DFT results

crystal & symmetry & case & functional & remark & result \\
\hline
β-gallia & C2/m & C(O)-Ti(Ga) & PBE0 & the host may rearrange around C_O–Ti_Ga(+5); C_O–Ti_Ga(+5) may not be converged & transition level above valence band (+5/+3) 2.13 eV \\
monoclinic strontium gallate (SrGa₂O₄) & P2₁/c & point defect Gaᵢ & r2SCAN with HSE06 band edges & further charges may be stable & transition level above valence band (+3/+1) 2.88 eV; transition level below conduction band (+3/+1) 1.65 eV \\
argutite (germanium oxide) & - & Sb(Ge)-V(O) & DFT-r2SCAN & - & transition level above valence band (+3/+1) 0.28 eV \\
monoclinic BaW₂TeO₉ & P2₁ & point defect V(O), 2a site at (0.21, 0.68, 0.06) & r2SCAN with HSE06 band edges & further charges may be stable & transition level above valence band (+2/0) 3.28 eV; transition level below conduction band (+2/0) 1.33 eV \\
ZB indium(III) phosphide & - & O(P)-V(In) & DFT-r2SCAN & O_P–v_In can rearrange into a lower defect & transition level above valence band (0/-1) 0.21 eV; transition level above valence band (-1/-2) 0.46 eV \\
AgNiSbS3 & P212121 & Ag vacancy & DFT-HSE06 & further charges may be stable & transition level above valence band (0/-1) 0.07 eV; transition level below conduction band (0/-1) 1.66 eV \\
InAl3As4 & P-43m & As vacancy & r2SCAN with HSE06 band edges & - & transition level above valence band (-1/-2) 1.76 eV; transition level below conduction band (-1/-2) 0.42 eV; transition level above valence band (-2/-3) 1.89 eV; transition level below conduction band (-2/-3) 0.29 eV \\
orthorhombic calcium diselenite (CaSe₂O₅) & Pbca & point defect Y(Ca) & DFT-HSE06 & further charges may be stable & transition level above valence band (+1/0) 3.34 eV; transition level below conduction band (+1/0) 1.56 eV; transition level above valence band (0/-1) 3.61 eV; transition level below conduction band (0/-1) 1.29 eV; transition level above valence band (-1/-3) 3.75 eV; transition level below conduction band (-1/-3) 1.15 eV \\